First-principles data

[r²SCAN ΔSCF on r²SCAN+rVV10 geometries] clean (100) facet of the cubic polymorph of TaN (distorted structure), surface Ta atom (bonded to 5 N, and to Cl of the adsorbate; 0.5 Å below the adsorbate-free surface's top heavy atom; one of 2 alike) beside reacted SOCl2 (split into OS (on Ta) and 2 × Cl (on Ta)), 0.65 nm⁻² coverage (remark: its lab check passed, but had no case like this; the thin slab distorts; the surface is metastable, as it has a lower form; the slab is probably too thin, so it may be 0.4 eV off; other products may be lower): ΔBE(Ta 4f7/2) vs. the substrate peak = 0.10 eV, Ta 4f7/2 core-level shift excluding final-state screening, relative to the same line of the substrate = 0.01 eV, ΔBE_final(Ta 4f7/2) vs. substrate peak = 0.09 eV
[PBEsol ΔSCF on r²SCAN+rVV10 geometries] a-Ta₂O₅ with OH coverage of 4.7 nm⁻², Ta atom (in C8H24N4Ta; bonded to 4 N, and to 2 O of the surface) of the adsorbed product of the step O-H* + Ta(NMe2)5 → O-Ta(NMe2)4* + HNMe2, 0.79 nm⁻² coverage (remark: not checked against measurements; one small patch, and a learned potential made the glass; the surface is metastable, as it has a lower form; the product may have lower forms; less sure for a transition metal in a compound): chemical shift of the Ta 4f7/2 binding energy relative to Ta bonded to 5 N in gaseous Ta(NMe2)5 = -0.08 eV
[PBEsol ΔSCF on r²SCAN+rVV10 geometries] bare AlN(10-10), Ta atom (in C8H24N4Ta; bonded to 4 N, and to N of the surface) of reacted Ta(NMe2)5 (split into C8H24N4Ta (on Al and N) and C2H6N (on Al)), coverage 0.59 per nm² (remark: not checked against measurements; other products may be lower; less sure, as electrons probably drifted into a level that the hole pulls down; less sure for a transition metal in a compound): chemical shift of the Ta 4f7/2 binding energy relative to Ta bonded to 5 N in gaseous Ta(NMe2)5 = 1.58 eV